Relaxed structures from a DFT study of Bi on B's site in BAs (F-43m)

They can include metastable forms and reference structures, such as a clean host or a free molecule. Learned potentials proposed many of the starting structures, and made any amorphous part.

A periodic cell (As128B127Bi, charge +2), relaxed in HSE06:
256
Lattice="-9.5425 9.5425 9.5425 9.5425 -9.5425 9.5425 9.5425 9.5425 -9.5425" pbc="T T T"
As 8.096 8.096 -8.096
B 9.552 7.083 -7.083
B 7.083 9.553 -7.083
As 8.342 5.908 -5.908
As 5.908 8.342 -5.908
B 4.77 4.77 -4.77
B 7.15 7.151 -4.753
B 9.549 4.74 -4.74
B 4.74 9.549 -4.74
As 3.578 3.578 -3.578
As 8.35 3.562 -3.562
As 13.109 3.584 -3.584
As 5.958 5.958 -3.567
As 10.733 5.961 -3.571
As 3.562 8.35 -3.562
As 8.346 8.346 -3.568
As 5.961 10.733 -3.571
As 3.584 13.109 -3.584
B 4.779 2.391 -2.391
B 9.543 2.377 -2.377
B 14.295 2.391 -2.392
B 2.391 4.779 -2.391
B 7.161 4.769 -2.382
B 11.925 4.773 -2.381
B 4.769 7.161 -2.382
B 9.543 7.156 -2.381
B 2.377 9.544 -2.377
B 7.156 9.543 -2.381
B 4.773 11.925 -2.381
B 2.391 14.296 -2.392
As 3.601 1.192 -1.192
As 8.352 1.189 -1.189
As 13.11 1.196 -1.196
As 1.192 3.601 -1.192
As 5.971 3.581 -1.191
As 10.732 3.578 -1.191
As 3.581 5.972 -1.191
As 8.351 5.964 -1.19
As 1.189 8.352 -1.189
As 5.964 8.351 -1.19
As 3.578 10.733 -1.191
As 1.195 13.11 -1.196
Bi 0 0 0
B 4.787 0 0
B 9.542 0 0
B 14.297 0 0
B 7.161 2.386 -0.001
B 11.923 2.386 0.001
B 2.459 2.459 -0.01
B 0 4.788 0
B 4.802 4.802 -0.007
B 9.542 4.771 0
B 2.386 7.161 -0.001
B 7.165 7.165 -0.001
B 0 9.542 0
B 4.771 9.542 0
B 2.386 11.923 0.001
B 0 14.297 0
As 3.601 -1.192 1.192
As 8.352 -1.19 1.19
As 13.11 -1.196 1.196
As 5.974 1.196 1.196
As 10.733 1.189 1.19
As 15.483 1.192 1.192
As -1.192 3.601 1.192
As 3.634 3.634 1.201
As 8.352 3.578 1.191
As 13.113 3.581 1.191
As 1.195 5.974 1.196
As 5.98 5.98 1.192
As 10.733 5.964 1.191
As -1.19 8.352 1.19
As 3.578 8.352 1.191
As 8.353 8.353 1.191
As 1.189 10.733 1.19
As 5.964 10.734 1.19
As -1.196 13.11 1.196
As 3.581 13.113 1.191
As 1.192 15.484 1.192
As 1.446 1.446 1.447
B 4.779 -2.391 2.391
B 9.543 -2.377 2.377
B 14.295 -2.392 2.392
B 7.161 -0.001 2.386
B 11.923 0 2.387
B 4.789 2.391 2.392
B 9.541 2.377 2.377
B 14.305 2.391 2.391
B -2.391 4.779 2.391
B 2.391 4.789 2.392
B 7.16 4.773 2.382
B 11.923 4.769 2.383
B -0.001 7.161 2.386
B 4.773 7.16 2.382
B 9.541 7.156 2.381
B -2.378 9.544 2.377
B 2.377 9.541 2.377
B 7.156 9.542 2.381
B 0 11.923 2.386
B 4.769 11.924 2.383
B -2.392 14.296 2.392
B 2.391 14.305 2.391
B 2.459 -0.011 2.459
B -0.011 2.459 2.459
As 3.578 -3.579 3.579
As 8.35 -3.562 3.562
As 13.109 -3.585 3.585
As 1.192 -1.192 3.601
As 5.971 -1.191 3.581
As 10.732 -1.192 3.578
As -1.192 1.192 3.601
As 3.634 1.2 3.634
As 8.352 1.191 3.578
As 13.113 1.191 3.581
As -3.579 3.578 3.579
As 1.2 3.634 3.634
As 5.975 3.584 3.585
As 10.734 3.562 3.562
As -1.192 5.972 3.581
As 3.584 5.975 3.585
As 8.351 5.961 3.571
As -3.562 8.35 3.562
As 1.191 8.352 3.578
As 5.961 8.351 3.571
As -1.192 10.733 3.578
As 3.562 10.734 3.562
As -3.585 13.109 3.585
As 1.191 13.113 3.581
B 9.549 -4.74 4.74
B 9.535 4.74 4.74
B -4.74 9.549 4.74
B 4.74 9.535 4.74
B 4.77 -4.771 4.77
B 2.39 -2.391 4.779
B 7.161 -2.383 4.769
B 11.925 -2.382 4.773
B 0 0 4.788
B 4.802 -0.007 4.803
B 9.542 0 4.771
B -2.391 2.391 4.779
B 2.391 2.391 4.789
B 7.16 2.381 4.773
B 11.923 2.382 4.769
B -4.771 4.77 4.771
B -0.007 4.802 4.803
B 4.772 4.772 4.772
B -2.383 7.161 4.769
B 2.381 7.16 4.773
B 7.151 7.151 4.763
B 0 9.542 4.771
B -2.382 11.925 4.773
B 2.382 11.924 4.769
As 8.342 -5.909 5.908
As 10.743 5.908 5.908
As -5.909 8.342 5.908
As 8.35 8.35 5.941
As 5.908 10.743 5.908
As 5.958 -3.567 5.958
As 10.733 -3.571 5.961
As 3.581 -1.191 5.972
As 8.351 -1.191 5.965
As 1.195 1.196 5.975
As 5.98 1.192 5.981
As 10.733 1.19 5.965
As -1.192 3.581 5.972
As 3.584 3.584 5.976
As 8.351 3.57 5.961
As -3.567 5.958 5.958
As 1.192 5.98 5.981
As 5.964 5.964 5.964
As -1.191 8.351 5.965
As 3.57 8.351 5.961
As -3.571 10.733 5.961
As 1.19 10.734 5.965
B 9.552 -7.084 7.084
B 9.532 7.083 7.084
B 7.083 9.532 7.084
B -7.084 9.553 7.084
B 7.15 -4.754 7.151
B 4.769 -2.383 7.161
B 9.543 -2.382 7.156
B 2.386 -0.001 7.161
B 7.165 -0.002 7.165
B -0.001 2.386 7.161
B 4.773 2.381 7.16
B 9.541 2.381 7.156
B -2.383 4.769 7.161
B 2.381 4.773 7.16
B 7.151 4.763 7.152
B -4.754 7.151 7.151
B -0.002 7.165 7.165
B 4.763 7.151 7.152
B -2.382 9.543 7.156
B 2.381 9.542 7.156
As 8.096 -8.096 8.096
As -8.097 8.096 8.096
As 5.908 -5.909 8.342
As 8.346 -3.568 8.347
As -5.909 5.908 8.342
As -3.568 8.346 8.347
As 3.562 -3.562 8.35
As 1.189 -1.19 8.352
As 5.964 -1.191 8.351
As -1.19 1.189 8.352
As 3.578 1.191 8.352
As 8.353 1.19 8.353
As -3.562 3.562 8.35
As 1.191 3.578 8.352
As 5.961 3.57 8.351
As 8.35 5.941 8.351
As -1.191 5.964 8.351
As 3.57 5.961 8.351
As 1.19 8.353 8.353
As 5.941 8.35 8.351
B 4.74 -4.74 9.55
B 2.377 -2.377 9.544
B 7.156 -2.382 9.543
B 0 0 9.543
B 4.771 0 9.543
B -2.378 2.377 9.544
B 2.377 2.377 9.541
B 7.156 2.381 9.542
B -4.74 4.74 9.55
B 4.74 4.74 9.536
B 0 4.771 9.543
B 7.083 7.083 9.532
B -2.382 7.156 9.543
B 2.381 7.156 9.542
B 7.083 -7.084 9.553
B -7.084 7.083 9.553
As 5.961 -3.571 10.734
As 3.578 -1.192 10.733
As 1.189 1.189 10.733
As 5.964 1.19 10.734
As -1.192 3.578 10.733
As 3.562 3.562 10.735
As 5.908 5.908 10.743
As -3.571 5.961 10.734
As 1.19 5.964 10.734
B 4.773 -2.382 11.925
B 2.386 0 11.924
B 0 2.386 11.924
B 4.769 2.382 11.924
B -2.382 4.773 11.925
B 2.382 4.769 11.924
As 3.584 -3.585 13.11
As 1.195 -1.196 13.11
As -1.196 1.196 13.11
As 3.581 1.191 13.113
As -3.585 3.584 13.11
As 1.191 3.581 13.113
B 2.391 -2.392 14.296
B 0 0 14.297
B -2.392 2.391 14.296
B 2.391 2.391 14.306
As 1.192 1.192 15.484

A periodic cell (As128B127Bi, charge +1, net moment 1 μB), relaxed in HSE06:
256
Lattice="-9.5425 9.5425 9.5425 9.5425 -9.5425 9.5425 9.5425 9.5425 -9.5425" pbc="T T T"
As 8.072 8.072 -8.073
B 9.548 7.082 -7.082
B 7.082 9.548 -7.083
As 8.346 5.908 -5.908
As 5.908 8.346 -5.908
B 4.77 4.77 -4.77
B 7.151 7.151 -4.755
B 9.547 4.737 -4.737
B 4.737 9.547 -4.738
As 3.578 3.578 -3.578
As 8.351 3.56 -3.561
As 13.11 3.584 -3.584
As 5.959 5.959 -3.568
As 10.733 5.961 -3.572
As 8.347 8.347 -3.571
As 3.56 8.351 -3.561
As 5.961 10.734 -3.572
As 3.584 13.11 -3.584
B 4.778 2.389 -2.39
B 9.543 2.376 -2.376
B 14.297 2.392 -2.393
B 2.389 4.778 -2.39
B 7.161 4.769 -2.383
B 11.924 4.774 -2.383
B 4.768 7.161 -2.383
B 9.543 7.157 -2.383
B 2.376 9.544 -2.376
B 7.157 9.543 -2.383
B 4.774 11.925 -2.383
B 2.392 14.297 -2.393
As 3.594 1.193 -1.194
As 8.351 1.189 -1.189
As 13.113 1.196 -1.196
As 1.193 3.594 -1.194
As 5.971 3.582 -1.191
As 10.734 3.578 -1.192
As 3.582 5.971 -1.191
As 8.351 5.965 -1.192
As 1.189 8.352 -1.189
As 5.965 8.351 -1.192
As 3.578 10.734 -1.192
As 1.195 13.113 -1.196
Bi 0 0.001 -0.001
B 4.783 0 -0.001
B 9.543 0 -0.001
B 14.302 0 -0.001
B 7.16 2.386 -0.001
B 11.925 2.386 0
B 2.461 2.461 -0.006
B 0 4.783 -0.001
B 4.806 4.806 -0.005
B 9.543 4.771 -0.001
B 2.386 7.16 -0.001
B 7.167 7.167 -0.001
B 0 9.543 -0.001
B 4.771 9.543 -0.001
B 2.386 11.925 0
B 0 14.302 -0.001
As 3.594 -1.193 1.192
As 8.351 -1.188 1.188
As 13.113 -1.195 1.195
As 5.972 1.196 1.195
As 10.734 1.189 1.188
As 15.491 1.193 1.192
As -1.193 3.594 1.192
As 3.635 3.635 1.196
As 8.351 3.578 1.191
As 13.114 3.582 1.19
As 1.195 5.972 1.195
As 5.982 5.983 1.191
As 10.734 5.965 1.19
As -1.189 8.352 1.188
As 3.578 8.352 1.191
As 8.354 8.354 1.19
As 1.189 10.734 1.188
As 5.965 10.734 1.19
As -1.195 13.114 1.195
As 3.582 13.114 1.19
As 1.193 15.491 1.192
As 1.471 1.471 1.471
B 4.778 -2.389 2.388
B 9.543 -2.375 2.375
B 14.297 -2.392 2.391
B 7.16 0 2.385
B 11.925 0.001 2.385
B 4.788 2.392 2.391
B 9.542 2.376 2.375
B 14.307 2.389 2.388
B -2.389 4.778 2.388
B 2.392 4.788 2.391
B 7.161 4.774 2.381
B 11.924 4.769 2.381
B 0 7.16 2.385
B 4.774 7.161 2.381
B 9.542 7.157 2.382
B -2.376 9.544 2.375
B 2.376 9.542 2.375
B 7.157 9.542 2.382
B 0 11.925 2.385
B 4.768 11.925 2.381
B -2.392 14.297 2.391
B 2.389 14.307 2.388
B 2.461 -0.005 2.46
B -0.005 2.461 2.46
As 3.578 -3.578 3.577
As 8.351 -3.56 3.559
As 13.11 -3.584 3.583
As 1.193 -1.193 3.594
As 5.971 -1.191 3.581
As 10.734 -1.191 3.577
As -1.193 1.193 3.594
As 3.635 1.197 3.634
As 8.351 1.191 3.577
As 13.114 1.191 3.581
As -3.578 3.578 3.577
As 1.197 3.635 3.634
As 5.975 3.584 3.583
As 10.734 3.56 3.559
As -1.191 5.971 3.581
As 3.584 5.975 3.583
As 8.352 5.961 3.571
As -3.56 8.351 3.559
As 1.191 8.352 3.577
As 5.961 8.352 3.571
As -1.191 10.734 3.577
As 3.56 10.734 3.559
As -3.584 13.11 3.583
As 1.191 13.114 3.581
B 9.547 -4.737 4.736
B 9.538 4.737 4.736
B -4.737 9.547 4.736
B 4.737 9.538 4.736
B 4.77 -4.77 4.769
B 2.389 -2.389 4.777
B 7.161 -2.382 4.768
B 11.925 -2.382 4.773
B 0 0 4.782
B 4.806 -0.004 4.805
B 9.543 0 4.771
B -2.389 2.389 4.777
B 2.392 2.392 4.787
B 7.161 2.382 4.773
B 11.924 2.382 4.768
B -4.77 4.77 4.769
B -0.004 4.806 4.805
B 4.773 4.773 4.772
B -2.382 7.161 4.768
B 2.382 7.161 4.773
B 7.153 7.154 4.764
B 0 9.543 4.771
B -2.382 11.925 4.773
B 2.382 11.925 4.768
As 8.346 -5.907 5.907
As 10.74 5.908 5.907
As -5.908 8.346 5.907
As 8.349 8.35 5.948
As 5.908 10.74 5.907
As 5.959 -3.567 5.958
As 10.733 -3.571 5.96
As 3.582 -1.191 5.97
As 8.351 -1.191 5.964
As 1.195 1.196 5.971
As 5.982 1.192 5.982
As 10.734 1.191 5.964
As -1.191 3.582 5.97
As 3.584 3.584 5.974
As 8.352 3.572 5.96
As -3.568 5.959 5.958
As 1.192 5.983 5.982
As 5.965 5.965 5.964
As -1.191 8.351 5.964
As 3.572 8.352 5.96
As -3.572 10.734 5.96
As 1.191 10.734 5.964
B 9.548 -7.082 7.081
B 7.151 -4.754 7.15
B 9.537 7.082 7.081
B -4.755 7.151 7.15
B -7.082 9.548 7.081
B 7.082 9.537 7.081
B 4.768 -2.382 7.16
B 9.543 -2.382 7.156
B 2.386 0 7.159
B 7.167 -0.001 7.166
B 0 2.386 7.159
B 4.774 2.382 7.16
B 9.542 2.383 7.156
B -2.382 4.769 7.16
B 2.382 4.774 7.16
B 7.153 4.765 7.153
B -0.001 7.167 7.166
B 4.765 7.154 7.153
B -2.382 9.543 7.156
B 2.382 9.542 7.156
As 8.071 -8.071 8.071
As -8.071 8.071 8.071
As 5.908 -5.907 8.345
As 8.347 -3.571 8.347
As -5.908 5.908 8.345
As 8.349 5.949 8.349
As -3.571 8.347 8.347
As 5.948 8.35 8.349
As 3.56 -3.56 8.35
As 1.189 -1.188 8.351
As 5.965 -1.191 8.351
As -1.189 1.189 8.351
As 3.578 1.191 8.351
As 8.354 1.191 8.353
As -3.56 3.56 8.35
As 1.191 3.578 8.351
As 5.961 3.572 8.351
As -1.191 5.965 8.351
As 3.572 5.961 8.351
As 1.191 8.354 8.353
B 7.082 -7.081 9.547
B 4.737 -4.737 9.546
B 2.376 -2.375 9.543
B 7.157 -2.382 9.542
B 0 0 9.542
B 4.771 0 9.542
B -2.376 2.376 9.543
B 2.376 2.376 9.541
B 7.157 2.383 9.542
B -4.737 4.737 9.546
B 4.737 4.737 9.537
B 0 4.771 9.542
B -7.082 7.082 9.547
B 7.082 7.082 9.536
B -2.382 7.157 9.542
B 2.382 7.157 9.542
As 5.961 -3.571 10.733
As 3.578 -1.191 10.733
As 1.189 1.189 10.733
As 5.965 1.191 10.733
As -1.191 3.578 10.733
As 3.56 3.56 10.734
As 5.908 5.908 10.739
As -3.572 5.961 10.733
As 1.191 5.965 10.733
B 4.774 -2.382 11.924
B 2.386 0.001 11.924
B 0 2.386 11.924
B 4.768 2.382 11.924
B -2.382 4.774 11.924
B 2.382 4.769 11.924
As 3.584 -3.584 13.109
As 1.195 -1.195 13.113
As -1.195 1.196 13.113
As 3.582 1.191 13.113
As -3.584 3.584 13.109
As 1.191 3.582 13.113
B 2.392 -2.392 14.297
B 0 0 14.301
B -2.392 2.392 14.297
B 2.389 2.389 14.306
As 1.193 1.193 15.49

A periodic cell (As128B127Bi), relaxed in HSE06:
256
Lattice="-9.5425 9.5425 9.5425 9.5425 -9.5425 9.5425 9.5425 9.5425 -9.5425" pbc="T T T"
As 10.732 8.347 -5.963
As 8.347 10.732 -5.963
B 7.15 7.15 -4.761
B 11.928 7.155 -4.77
B 7.155 11.927 -4.77
As 5.959 5.959 -3.573
As 10.734 5.961 -3.577
As 8.348 8.348 -3.579
As 5.961 10.734 -3.577
B 7.161 4.767 -2.387
B 11.924 4.772 -2.386
B 4.767 7.16 -2.387
B 9.543 7.157 -2.388
B 7.157 9.542 -2.388
B 4.772 11.924 -2.386
As 5.971 3.584 -1.194
As 10.733 3.576 -1.195
As 15.459 3.622 -1.201
As 3.584 5.97 -1.194
As 8.351 5.965 -1.195
As 13.105 5.977 -1.193
As 5.966 8.351 -1.195
As 3.577 10.733 -1.195
As 5.977 13.105 -1.193
As 3.622 15.459 -1.201
B 4.775 0 -0.001
B 9.541 0.002 0
B 7.158 2.385 -0.004
B 11.925 2.385 -0.003
B 16.633 2.442 -0.013
B 2.473 2.472 -0.018
B 0.001 4.775 -0.001
B 4.825 4.825 -0.009
B 9.542 4.77 -0.004
B 14.285 4.798 0
B 2.385 7.158 -0.004
B 7.174 7.174 -0.003
B 11.919 7.164 -0.002
B 0.002 9.541 0
B 4.771 9.542 -0.004
B 2.385 11.925 -0.003
B 7.164 11.919 -0.002
B 4.798 14.285 0
B 2.442 16.633 -0.013
Bi 0.155 0.155 0.153
As 5.969 1.195 1.194
As 10.733 1.189 1.188
As 15.497 1.189 1.187
As 8.35 3.577 1.188
As 13.116 3.579 1.188
As 3.654 3.654 1.187
As 1.196 5.969 1.194
As 5.993 5.993 1.188
As 10.734 5.963 1.188
As 3.577 8.35 1.188
As 8.358 8.358 1.188
As 1.189 10.733 1.188
As 5.963 10.734 1.188
As 3.579 13.116 1.188
As 1.189 15.496 1.187
As 1.7 1.7 1.698
B 7.158 -0.002 2.384
B 11.925 -0.001 2.383
B 16.633 -0.011 2.44
B 4.794 2.394 2.392
B 9.541 2.375 2.374
B 14.31 2.385 2.383
B 2.394 4.794 2.392
B 7.163 4.776 2.379
B 11.925 4.766 2.378
B -0.002 7.158 2.384
B 4.776 7.163 2.379
B 9.543 7.157 2.38
B 2.376 9.541 2.374
B 7.157 9.543 2.38
B -0.001 11.925 2.383
B 4.766 11.925 2.378
B 2.385 14.31 2.383
B -0.011 16.633 2.44
B 2.473 -0.016 2.471
B -0.016 2.472 2.471
As 5.971 -1.193 3.582
As 10.733 -1.193 3.575
As 15.459 -1.199 3.621
As 8.35 1.19 3.575
As 13.116 1.189 3.577
As 5.979 3.583 3.581
As 10.734 3.559 3.558
As -1.193 5.97 3.582
As 3.583 5.979 3.581
As 8.353 5.96 3.568
As 13.124 5.957 3.566
As 10.737 8.346 3.57
As 1.19 8.35 3.575
As 5.96 8.353 3.568
As -1.193 10.733 3.575
As 3.56 10.734 3.558
As 8.346 10.737 3.57
As 1.19 13.116 3.577
As 5.957 13.124 3.566
As -1.199 15.459 3.621
As 3.654 1.189 3.652
As 1.189 3.654 3.652
B 9.54 4.738 4.736
B 4.738 9.54 4.736
B 7.161 -2.386 4.765
B 11.924 -2.384 4.77
B 0.001 0 4.774
B 4.825 -0.007 4.823
B 9.542 -0.002 4.769
B 14.285 0.001 4.796
B 2.394 2.394 4.792
B 7.163 2.381 4.775
B 11.925 2.38 4.764
B -0.007 4.825 4.823
B 4.771 4.771 4.769
B 14.315 4.767 4.766
B 11.932 7.148 4.754
B -2.386 7.16 4.765
B 2.381 7.163 4.775
B 7.151 7.151 4.758
B -0.002 9.542 4.769
B 9.539 9.539 4.759
B -2.384 11.924 4.77
B 2.38 11.925 4.764
B 7.148 11.932 4.754
B 0.001 14.285 4.796
B 4.768 14.315 4.766
As 10.735 5.912 5.91
As 8.343 8.342 5.943
As 5.912 10.735 5.91
As 5.959 -3.571 5.957
As 10.734 -3.575 5.96
As 3.584 -1.193 5.969
As 8.351 -1.194 5.964
As 13.105 -1.192 5.975
As 1.196 1.195 5.968
As 5.993 1.19 5.991
As 10.734 1.19 5.962
As -1.193 3.584 5.969
As 3.583 3.583 5.977
As 8.353 3.57 5.958
As 13.124 3.568 5.955
As -3.571 5.959 5.957
As 1.19 5.993 5.991
As 5.962 5.962 5.96
As -1.194 8.351 5.964
As 3.57 8.353 5.958
As -3.575 10.734 5.96
As 1.19 10.734 5.962
As -1.191 13.105 5.975
As 3.568 13.124 5.955
B 7.15 -4.76 7.149
B 7.151 4.76 7.149
B 11.932 4.756 7.146
B 9.527 7.082 7.08
B -4.76 7.15 7.149
B 4.76 7.151 7.149
B 7.082 9.527 7.08
B 4.756 11.932 7.146
B 11.928 -4.769 7.153
B 4.767 -2.386 7.159
B 9.543 -2.386 7.155
B 2.385 -0.002 7.156
B 7.174 -0.002 7.172
B 11.919 -0.001 7.162
B -0.002 2.385 7.156
B 4.776 2.381 7.162
B 9.543 2.381 7.155
B -2.386 4.767 7.159
B 2.381 4.776 7.162
B -0.002 7.174 7.172
B -2.386 9.542 7.155
B 2.381 9.543 7.155
B -4.769 11.927 7.153
B -0.001 11.919 7.162
As 10.938 8.106 8.104
As 8.106 10.938 8.104
As 10.732 -5.961 8.345
As 8.348 -3.577 8.347
As 1.19 -1.19 8.348
As 5.966 -1.194 8.35
As -1.19 1.19 8.348
As 3.577 1.19 8.348
As 1.19 3.577 8.348
As 10.737 3.572 8.345
As 8.343 5.945 8.341
As -1.194 5.965 8.35
As -3.577 8.348 8.347
As 5.945 8.342 8.341
As -5.961 10.732 8.345
As 3.572 10.737 8.345
As 10.732 -1.193 8.351
As 8.358 1.19 8.356
As 5.96 3.57 8.351
As 3.57 5.96 8.351
As 1.19 8.358 8.356
As -1.193 10.732 8.351
B 7.157 -2.386 9.541
B 0.002 0.002 9.539
B 4.771 -0.002 9.54
B 2.376 2.375 9.539
B 7.157 2.381 9.542
B 4.738 4.738 9.539
B -0.002 4.77 9.54
B 9.539 4.761 9.538
B 7.082 7.081 9.526
B -2.386 7.157 9.541
B 2.381 7.157 9.542
B 4.761 9.539 9.538
As 8.347 -5.961 10.731
As 5.961 -3.575 10.732
As 3.577 -1.193 10.732
As 8.352 -1.193 10.73
As 1.189 1.189 10.731
As 5.963 1.19 10.732
As -1.193 3.576 10.732
As 3.56 3.56 10.732
As 8.346 3.572 10.735
As 5.912 5.912 10.733
As -3.575 5.961 10.732
As 1.19 5.963 10.732
As -5.961 8.347 10.731
As 3.572 8.346 10.735
As -1.193 8.352 10.73
As 8.106 8.106 10.936
B 7.155 -4.769 11.926
B 4.772 -2.384 11.922
B 2.385 -0.001 11.923
B 7.164 -0.001 11.917
B -0.001 2.385 11.923
B 4.766 2.38 11.923
B -2.384 4.772 11.922
B 2.38 4.766 11.923
B 7.148 4.756 11.93
B 4.756 7.148 11.93
B -4.769 7.155 11.926
B -0.001 7.164 11.917
As 5.966 -5.967 13.116
As 5.977 -1.192 13.104
As 3.579 1.189 13.115
As 1.19 3.579 13.115
As 5.957 3.568 13.122
As -5.967 5.966 13.116
As -1.191 5.977 13.104
As 3.568 5.957 13.122
B 4.798 0.001 14.283
B 2.385 2.385 14.308
B 0.001 4.798 14.283
B 4.768 4.768 14.313
As 3.622 -1.199 15.457
As 1.189 1.189 15.495
As -1.199 3.622 15.457
As 3.575 3.575 15.507
B 2.442 -0.011 16.631
B -0.011 2.442 16.631
